First-principles data

Q: What does r2SCAN give for Y migration by the vacancy mechanism in Hf (P63/mmc) (on Hf's site, paired with a vacancy of Hf)?
A: The local magnetic moment on Y in the transition state is 0 μ_B, the relaxation volume at the saddle point is -1.3 Å^3 and the d_min(Y-Hf) at the TS is 3.09 Å.